Computed values

We ran DFT (r2SCAN) on Zr replacing La (ZrLa) (site 1 of 2) in CaLa5S8 [#82] (1 out of 10) and found that its density of states within about 0.4 eV of the Fermi energy is 0.271 states/eV per atom.
When Sc substituting for Hf (6-fold site) in Hf2Ir [Fd-3m] (1 in 16) is calculated with DFT-PBEsol, the density of states within about 0.4 eV of the Fermi energy is 0.898 states/eV per atom.
We ran hybrid DFT (HSE06) on a neutral P vacancy (5-fold site) in Sc3Rh7P4 [C2/m] (28-atom cell) and found that its density of states within about 0.4 eV of the Fermi energy is 0.335 states/eV per atom.
We ran DFT (r2SCAN) on Nb3CrAl2C2 [#156] and found that its density of states within about 0.4 eV of the Fermi energy is 0.443 states/eV per atom.
When Ge replacing Si (GeSi) in Sr2RuRhSi2 [#115] (x_Ge = 25%) is calculated with HLE17, the density of states within about 0.4 eV of the Fermi energy is 0.524 states/eV per atom.
When YMnCrSi2 [I-4m2] is calculated with DFT-PBEsol, the density of states within about 0.4 eV of the Fermi energy is 0.925 states/eV per atom, the spin polarisation in the vicinity of the Fermi level is 12.79 % and the largest local magnetic moment (spin contribution) is 1.908 Bohr magnetons.
We ran DFT-PBEsol on a neutral Te-on-Y antisite defect (TeY) in YTe2 [#129] (24-site supercell) (remark: doubtful: the cell's symmetry or starting geometry may have kept it from a lower structure) and found that its density of states within about 0.4 eV of the Fermi energy is 0.318 states/eV per atom.
When Ni2ZnAl2 [P4/mbm] is calculated with SG4, the density of states within about 0.4 eV of the Fermi energy is 0.256 states/eV per atom.
When Zn replacing Al (ZnAl) in Co3PtAl4 [#123] (1 out of 16) is calculated with hybrid DFT (HSE06), the density of states within about 0.4 eV of the Fermi energy is 0.270 states/eV per atom.
We ran DFT-PBEsol on In substituting for Zn in La2Rh3ZnP4 [P-4m2] (1 in 4) and found that its density of states within about 0.4 eV of the Fermi energy is 0.359 states/eV per atom.
When O replacing S (OS) (site 1 of 3) in Pt3TeS3Se2 [#156] (1 out of 12) is calculated with rVV10, the density of states within about 0.4 eV of the Fermi energy is 0.248 states/eV per atom.
When Zr replacing Nb (ZrNb) in L12 NbRu3 (x_Zr = 25%) is calculated with r²SCAN+D3(BJ)-ATM, the density of states within about 0.4 eV of the Fermi energy is 1.057 states/eV per atom.
We ran DFT (r2SCAN) on PtAu5Zn2 [#166] (two widely spaced dopants) and found that its density of states within about 0.4 eV of the Fermi energy is 0.332 states/eV per atom.
When Rh3Al [#127] is calculated with AM05, the density of states within about 0.4 eV of the Fermi energy is 0.885 states/eV per atom.
We ran hybrid DFT (HSE06) on In replacing Sb (InSb) in anti-Th3P4-type Gd4Sb3 (1 out of 12) and found that its density of states within about 0.4 eV of the Fermi energy is 0.331 states/eV per atom, its spin polarisation in the vicinity of the Fermi level is 80.60 %, its total magnetic moment per cell is 122 Bohr magnetons and its largest local magnetic moment (spin contribution) is 7.436 Bohr magnetons.
We ran SCAN+rVV10 on MnMo5Ru2C4N4 [P-3m1] (far pair) and found that its density of states within about 0.4 eV of the Fermi energy is 0.554 states/eV per atom.